Calculations on La6P2SeS3 (space group #5) with PET-OMAD-S (machine-learned potential) yield a transverse speed of sound in a polycrystal of 2.135 km/s and an elastic Debye temperature of 241.4 K. Calculations on ScSbO4 (space group #65) with DFT (PBEsol) yield a transverse speed of sound in a polycrystal of 4.156 km/s and an elastic Debye temperature of 604.3 K.